Calculated properties

* vacancy-ordered double perovskite ZrRb₂Cl₆, neutral Cl interstitial (Clᵢ), 36-atom cell, chemical potentials of the pure elements: DFT (LDA) (remark: doubtful: it includes the strain energy of another functional's geometry) E_f 0.39 eV
* NaFr₂AsBr₆ (Fm3̄m, No. 225): LAK theoretical maximum bandgap in the neighbourhood of the Fermi energy 2.812 eV, theoretical HOMO-LUMO gap 2.812 eV
* Ni₇Pt₂FeMn₂ (Cmmm, No. 65), neutral Pt monovacancy (V_Pt), 24-atom supercell: DFT-r2SCAN average outward displacement of the defect's nearest neighbors -0.044 angstrom, greatest distance moved by any host atom 0.104 angstrom
* Ga₄P₃Sb(010) surface (Cm, No. 8), film thickness 4.0 Å: DFT-PBEsol E_surf 0.57 J m⁻²
* CuPd₂Fe (P4/mmm, No. 123), neutral Pd monovacancy (V_Pd), 32-atom cell, chemical potentials of the pure elements: SOGGA11 (remark: doubtful: it includes the strain energy of another functional's geometry) E_f 1.19 eV
* In₂Au₄MgCa (C2/m, No. 12): DFT-PBEsol V/N 19.6 Å³/atom
* PtSrPoO₆ (P312, No. 149): r2SCAN+D3(BJ) (remark: doubtful) hole effective mass (harmonic mean over directions) 1.766 m_e
* La2O (P4/mmm): DFT (LDA) average DOS within approximately ±0.4 eV of the Fermi level 0.849 states/eV per atom
* Ta₃Sr₂NaO₉ (P3̄m1, No. 164), neutral O monovacancy (V_O) (5-fold site), 30-atom cell, chemical potentials of the pure elements: DFT-HSE06 (remark: doubtful: it includes the strain energy of another functional's geometry) E_f 6.68 eV
* B11 AuTi (P4/nmm, No. 129): DFT-r2SCAN a-axis length 3.325 angstrom, unit cell dimension c 6.087 angstrom [measured: a = 3.33 Å (TiCu type (B11), room-temperature phase)]
* Ca2MgPt4Al3 (P-4m2), In substituting for Mg, 1 in 4: HISS average DOS within approximately ±0.4 eV of the Fermi level 0.320 states/eV per atom
* Y3Au2Zn, (110) film, about 13 Å thick, with Ag for the outermost Au: DFT-r2SCAN electron work function 3.48 eV
* Al₄PtFe₃ (P4/mmm, No. 123): BEEF-vdW magnetic moment 0.12 μB per atom
* Ca3Au2Zn2Sb4 (P-3m1): HSE12s average DOS within approximately ±0.4 eV of the Fermi level 0.094 states/eV per atom
* HfBa₂S₂Se₂(100) surface (I4/mmm, No. 139), film thickness 4.9 Å: DFT-PBEsol CBM depth below vacuum 3.04 eV
* L12 AgPt₃ (Pm3̄m, No. 221), Mg at the Pt position (Mg_Pt), 1/24 substitution: r2SCAN+D3(BJ)+SOC average DOS within approximately ±0.4 eV of the Fermi level 0.826 states/eV per atom
* Al₃Ga₅Se₄S₄ (P3m1, No. 156), P at the S position (P_S) (site 1 of 4), 1/12 substitution: r2SCAN+D3(BJ) (remark: doubtful) net μ_spin per cell 0.125 μB, highest spin magnetic moment among all atomic sites 0.033 μB
* GaAuZr(112̄0) surface (P6₃mc, No. 186), film thickness 6.5 Å: HSE03 theoretical VBM–CBM gap 0.00 eV
* Ag₄Pd₃(010) surface (Immm, No. 71), film thickness 7.9 Å: DFT-PBEsol E_surf 1.47 J m⁻²
* PdPtFe₃Mn(110) surface (Pmm2, No. 25), film thickness 4.3 Å: vdW-DF magnetic moment 2.28 μB per atom
* Au₅Ta (C2/m, No. 12): SCAN+rVV10 (remark: doubtful: it includes the strain energy of another functional's geometry) heat of formation -0.04 eV per atom
* chalcopyrite AlAgSe₂, Co at the Al position (Co_Al), x_Co = 25%: DFT-PBEsol highest spin magnetic moment among all atomic sites 1.651 μB
* Ga₄IrCo₃ (Pmmm, No. 47): DFT-r2SCAN longitudinal sound velocity vl (polycrystalline) 5.241 km/s, transverse acoustic velocity vT in polycrystalline form 2.711 km/s, Debye temperature derived from elastic moduli 391.2 K
* Mo₅Nb₆Ge (C2/m, No. 12), W at the Mo position (W_Mo) (site 3 of 3), 1/10 substitution: BLYP average DOS within approximately ±0.4 eV of the Fermi level 0.648 states/eV per atom
* PtCoFe(100) surface (I4mm, No. 107), film thickness 4.0 Å: MACE-MPA-0 (machine-learned potential) E_surf 2.19 J m⁻²
* Ag₄Au₄Pt(001) surface (I4/mmm, No. 139), film thickness 6.2 Å: DFT-PBEsol E_surf 1.27 J m⁻²
* Ba2PN3 (P-1), (001) surface, 6.3 Å film: MACE-MPA-0+D3(BJ) (machine-learned potential) E_surf 0.78 J m⁻²
* TiMnO4 (P2/c), (001) surface, 4.9 Å film: r2SCAN+rVV10 (remark: not the ground state) magnetic moment 0.50 μB per atom
* SeS2 (P1), I substituting for S (site 1 of 4), 6.25% I: r2SCAN+D3(BJ) average of the 2 shortest interatomic distances from the doping site 3.080 angstrom, ΔV_atom/V_atom 3.997 %
* LaRuSn3 (I4mm): DFT (LDA) average DOS within approximately ±0.2 eV of the Fermi level 0.435 states/eV per atom
* Al₄CdAs₄Se(112̄0) surface (R3m, No. 160), film thickness 4.0 Å: N12-SX CBM depth below vacuum 3.19 eV
* YBa₂B₂O₆Cl (P2₁/m, No. 11), neutral Ba monovacancy (V_Ba) (15-fold site), 48-atom supercell: MVS net μ_spin per cell 2 μB, highest spin magnetic moment among all atomic sites 0.314 μB